Calculated properties

| Formula | Space group | Functional | Remark | Result |
|---|---|---|---|---|
| PtGeTe | P213, no. 198 | hybrid DFT (HSE06) | - | theoretical energy band gap 0.5 eV |
| TiInSi | Cmcm, no. 63 | DFT (LDA) | doubtful: it includes the strain energy of another functional's geometry | E_form -0.3 eV/atom |